[DD-RSH-CAM] B3 aluminium antimonide, boron replacing antimony: shortest B–Al separation, defect charge -2 = 2.13 Å, off-center distance of the B dopant, charge state -2 = 0.03 Å